{"formula": "MnTaSe₅", "sg": "P2₁/m, no. 11", "case": "spin-paired calculation", "xc": "HSE06", "remark": "doubtful: it includes the strain energy of another functional's geometry", "energy relative to the ferromagnetic start [meV per Mn atom]": 2453}